The recoil ejection of F from the surface of Si(100)-(2×1), with one OH and one H on each dimer, and every OH on the same side of the row, then modified (OH replaced by F: 3.4 per nm²) (kick along the outward normal to the F atom, which has 1 F-Si bond to the surface and is outermost, 1.18 nm² cell at 0 K) was studied in r2SCAN+rVV10 on r2SCAN geometries (remark: the same calculation in r2SCAN missed its lab check on differences between elements' cohesive energies), where its unrelaxed removal energy of neutral F (all atoms fixed) equals 5.84 eV.